First-principles data

Formula  Space group  Case  Functional  Density of states within about 0.2 eV of the Fermi level [states/eV per atom]
hexagonal Ti$_2$Si(10-10) surface  P-62m, #189  5.9 Å film  DFT (PBEsol)  1.619
rhombohedral VTi$_2$WC$_4$(11-20) surface  R3m, #160  7.5 Å film  DFT (PBEsol)  0.410
tetragonal GaAg$_8$(100) surface  I4/mmm, #139  8.5 Å film  HSE06 hybrid DFT  0.292
orthorhombic Ti$_4$MgN$_5$(010) surface  Immm, #71  6.3 Å film  DFT (PBEsol)  0.292